formula, space group, method, formation energy [eV/atom]
ScPtAg, Cmcm, r2SCAN, -0.82
SrPt2ZnIn, I-4m2, r2SCAN, -0.76
Cu2PtO4, C2/m, r2SCAN+U, -0.67
CaS2, I4/mcm, r2SCAN, -1.57
Ba2PtIn7, P-4m2, r2SCAN, -0.54
KAc2NbO6, C2/m, r2SCAN, -3.27
Sr3CaCu, P21/m, r2SCAN, 0.02
NpO2I, P21/m, r2SCAN+rVV10, -2.59
Be2Br3Cl, Cm, r2SCAN+rVV10, -1.27
CaSnI4, P2/m, r2SCAN+rVV10, -1.19
CaY2Au2, P4/mbm, r2SCAN, -0.75
Hf3NbZn2, P4/mmm, r2SCAN, -0.13
Cu(NH3)2Br, C2/c, r2SCAN+rVV10, -0.44
ZrNbMn4, R3m, r2SCAN, -0.06
RbK4AuP2, P63/mmc, r2SCAN+rVV10, -0.48
Rb2Cu3PdF12, R-3m, r2SCAN, -2.08
Rb4CaCe3S8, R-3m, r2SCAN+rVV10, -2.07
La6Sn3O2, I4/mmm, r2SCAN, -1.70
Bi4As3, R-3m, r2SCAN+rVV10, 0.07
Ti6GaSn, Amm2, r2SCAN, -0.32
MgZr4Zn5, P4/mmm, r2SCAN, -0.26
NaHfCl14, P1, r2SCAN+rVV10, -0.98
InZrS2, R3m, r2SCAN, -1.30
LaScHfPt2, I-4m2, r2SCAN, -1.06
ZrRuAl, Cmcm, r2SCAN, -0.68
ScTiSe3, C2/m, r2SCAN, -1.59
Ba2ScIrO6, Fm-3m, r2SCAN, -2.65
Ba2CuO2F2, I4/mmm, r2SCAN, -2.85
Mn2VGa, P4/mmm, r2SCAN, -0.29
Ba2Ag2US5, C2/m, r2SCAN+rVV10, -1.63
Na3ScU2S6, C2/m, r2SCAN, -1.83
Ti5NbAl6, Immm, r2SCAN, -0.44